Computed values

We ran PBEsol on Ti2TaMo3 (space group Cmmm, #65) and found that its density of states N(E) averaged over approximately EF ± 0.2 eV is 1.083 states/eV per atom, its Voigt–Reuss–Hill shear modulus is 57.17 GPa and its Hill Young's modulus EH is 156.9 GPa.
We ran revPBE on ZrTiSiGe(010) surface (space group P2_1/m, #11) (7.4 Å film) and found that its density of states N(E) averaged over approximately EF ± 0.2 eV is 0.637 states/eV per atom.
We ran PBE on NbMoN2(11-20) surface (space group P6_3/mmc, #194) (5.8 Å film) and found that its density of states N(E) averaged over approximately EF ± 0.2 eV is 0.460 states/eV per atom.
We ran PW91 on a thin film exposing the (110) face of Al (about 7 Å thick, with Ag for the outermost Al) and found that its density of states N(E) averaged over approximately EF ± 0.2 eV is 0.345 states/eV per atom.
When Cu2Al3 (space group P-3m1, #164) is calculated with PBE, the density of states N(E) averaged over approximately EF ± 0.2 eV is 0.277 states/eV per atom.
When Co2PBr(11-20) surface (space group P-6m2, #187) (4.9 Å film) is calculated with PBE, the density of states N(E) averaged over approximately EF ± 0.2 eV is 1.076 states/eV per atom.
We ran PBEsol on MnFePtGa(110) surface (space group F-43m, #216) (6.3 Å film) and found that its density of states N(E) averaged over approximately EF ± 0.2 eV is 1.173 states/eV per atom, its DOS spin polarization near EF is -60.77 % and its highest spin magnetic moment among all atomic sites is 3.863 μ_B.
When PdNiSi2(010) surface (space group Pmn2_1, #31) (16.0 Å film) is calculated with LDA, the density of states N(E) averaged over approximately EF ± 0.2 eV is 0.383 states/eV per atom.